First-principles data

We ran r²SCAN on a Mo2C/ZnSe(001) stack and found that its interfacial energy per unit area (γ_int) is 1.82 J m⁻².

We ran r²SCAN on an IrGe/AlGaN2(000-1) stack and found that its interfacial energy per unit area (γ_int) is 2.17 J m⁻².